Computed values

Calculations on tetragonal Sc2NbRu5B2 (P4/mbm, no. 127) with r2SCAN meta-GGA yield an average Bader charge of Sc of 1.60 e, an average Bader charge of Nb of 1.12 e, an average Bader charge of Ru of -0.74 e and an average Bader charge of B of -0.32 e.
With r2SCAN meta-GGA, we obtain for tetragonal ordered Ba0.5Sr0.5CdF4 (I-4, no. 82) an average Bader charge of Ba of 1.71 e, an average Bader charge of Sr of 1.72 e, an average Bader charge of Cd of 1.52 e and an average Bader charge of F of -0.81 e.
Calculations on Ni2Pt2Zn3 (C2/m) with r2SCAN meta-GGA yield an average Bader charge of Ni of 0.02 e, an average Bader charge of Pt of -0.77 e and an average Bader charge of Zn of 0.50 e.
Calculations on tetragonal Pd2AuO4 (I41/a, no. 88) with r2SCAN meta-GGA yield an average Bader charge of Pd of 1.07 e, an average Bader charge of Au of 1.27 e and an average Bader charge of O of -0.85 e.
Calculations on Pb3MnBr8 (C222) with r²SCAN+U+rVV10 yield an average Bader charge of Pb of 1.20 e, an average Bader charge of Mn of 1.35 e and an average Bader charge of Br of -0.62 e.
Calculations on orthorhombic Sr(AsF6)(BF4) (Pnma, no. 62) with r2SCAN meta-GGA yield an average Bader charge of Sr of 1.81 e, an average Bader charge of B of 2.53 e, an average Bader charge of As of 3.29 e and an average Bader charge of F of -0.76 e.
Calculations on orthorhombic Zr3Al (Pmmn, no. 59) with r2SCAN meta-GGA yield an average Bader charge of Zr of 0.39 e and an average Bader charge of Al of -1.18 e.
With r²SCAN+rVV10, we obtain for triclinic C14H9Cl2N3O3S (P-1, no. 2) an average Bader charge of C of 0.22 e, an average Bader charge of H of 0.19 e, an average Bader charge of O of -0.74 e, an average Bader charge of N of -0.76 e, an average Bader charge of S of 0.09 e and an average Bader charge of Cl of -0.22 e.
With r2SCAN meta-GGA, we obtain for orthorhombic Zr6O (Pnma, no. 62) an average Bader charge of Zr of 0.25 e and an average Bader charge of O of -1.51 e.
With r2SCAN meta-GGA, we obtain for rhombohedral Rh3InSnSe2 (R-3m, no. 166) an average Bader charge of Rh of -0.27 e, an average Bader charge of In of 0.82 e, an average Bader charge of Sn of 0.77 e and an average Bader charge of Se of -0.39 e.
With r²SCAN+rVV10, we obtain for orthorhombic bismuth trifluoride (BiF3) (Cmcm, no. 63) an average Bader charge of Bi of 2.29 e and an average Bader charge of F of -0.76 e.
Calculations on orthorhombic Sc2Ru2Ga (Immm, no. 71) with r2SCAN meta-GGA yield an average Bader charge of Sc of 1.54 e, an average Bader charge of Ru of -1.46 e and an average Bader charge of Ga of -0.16 e.
With r²SCAN+rVV10, we obtain for monoclinic Ga2Te2S (Cc, no. 9) an average Bader charge of Ga of 0.90 e, an average Bader charge of Te of -0.44 e and an average Bader charge of S of -0.91 e.
Calculations on tetragonal TaRh (P4/mmm, no. 123) with r2SCAN meta-GGA yield an average Bader charge of Ta of 1.08 e and an average Bader charge of Rh of -1.08 e.
Calculations on tetragonal ordered Ba0.75Sr0.25Zn (P4/mmm, no. 123) with r2SCAN meta-GGA yield an average Bader charge of Ba of 1.04 e, an average Bader charge of Sr of 1.24 e and an average Bader charge of Zn of -1.09 e.
Calculations on monoclinic TeSe2 (P21, no. 4) with r²SCAN+rVV10 yield an average Bader charge of Te of 0.41 e and an average Bader charge of Se of -0.20 e.
Calculations on orthorhombic Ta2Ni (Fmmm, no. 69) with r2SCAN meta-GGA yield an average Bader charge of Ta of 0.41 e and an average Bader charge of Ni of -0.82 e.
Calculations on orthorhombic ordered Sr0.5Ca0.5Ag2 (Imm2, no. 44) with r2SCAN meta-GGA yield an average Bader charge of Sr of 1.36 e, an average Bader charge of Ca of 1.40 e and an average Bader charge of Ag of -0.69 e.
With r2SCAN meta-GGA, we obtain for tetragonal BaMg4Pd2 (P42/mnm, no. 136) an average Bader charge of Ba of 1.17 e, an average Bader charge of Mg of 1.27 e and an average Bader charge of Pd of -3.13 e.
Calculations on orthorhombic titanium monoantimonide (TiSb) (Cmcm, no. 63) with r2SCAN meta-GGA yield an average Bader charge of Ti of 1.13 e and an average Bader charge of Sb of -1.13 e.
With r2SCAN meta-GGA, we obtain for tetragonal Cs4RhO5 (I4, no. 79) an average Bader charge of Cs of 0.84 e, an average Bader charge of Rh of 1.83 e and an average Bader charge of O of -1.04 e.
Calculations on orthorhombic Ba4CuZn2Si20 (Ama2, no. 40) with r2SCAN meta-GGA yield an average Bader charge of Ba of 1.35 e, an average Bader charge of Cu of -0.34 e, an average Bader charge of Zn of 0.03 e and an average Bader charge of Si of -0.26 e.
With r2SCAN meta-GGA, we obtain for monoclinic YbPS3 (P21/c, no. 14) an average Bader charge of Yb of 1.59 e, an average Bader charge of P of 1.25 e and an average Bader charge of S of -0.95 e.
With r²SCAN+rVV10, we obtain for trigonal CsLaCdBr6 (P-31c, no. 163) an average Bader charge of Cs of 0.87 e, an average Bader charge of La of 2.03 e, an average Bader charge of Cd of 1.11 e and an average Bader charge of Br of -0.67 e.